[WC] Cd3Pb (Pm-3m, no. 221) (remark: doubtful: it includes the strain energy of another functional's geometry): energy of mixing from Pb and Cd in the Fm-3m structure = 50.25 meV/atom